Calculated properties

We ran PET-OMat-S+D3(BJ) (machine-learned potential) on orthorhombic Hf1 Se8 Ti2 Zr1 [C222] (-2.25% biaxial (010) strain at constant perpendicular cell length) and found that its energy relative to the unstrained structure is 17.00 meV per atom and its mean biaxial stress (tension positive) is -5.541 GPa.
When orthorhombic ordered W0.25Mo0.75Te2 [Pmm2] (+1.5% shear, axes [010] and [001]) is calculated with rev-vdW-DF2, the calculated minimum direct band gap is 0.815 eV.
When monoclinic Mo1 Pd1 Te4 [P2/m] is calculated with r²SCAN+rVV10, the enthalpy of formation is -0.14 eV per atom.
We ran DFT (PBE) on a two-dimensional crystal of Sc2 Se2 Te1 and found that its mean 2D Young's modulus is 79.08 N/m.
We ran DFT (PBEsol) on SnLa2TiO6 [R-3] (remark: doubtful) and found that its orientationally averaged effective hole mass (harmonic average) is 0.666 m0.
We ran GW (G₀W₀@PBEsol) on tetragonal BTO [P4mm] (in the unit cell of PbTiO3) and found that its calculated energy band gap is 3.74 eV. When BaTiO3 (P4mm) is measured, the band gap is 3.3 eV (n-type).
When layered hexagonal scandium mononitride is calculated with MS2, the calculated energy band gap is 0.79 eV. When ScN (Fm-3m) is measured, the band gap is 0.9 eV.
We ran DFT (PBE) on orthorhombic ordered Sn0.25Si0.75O2 [Pmm2] (uniaxially strained by +1% along [001]) and found that its maximum distance from Si to its first-shell neighbors is 1.936 Å and its average strain perpendicular to the loading direction is -0.353 %.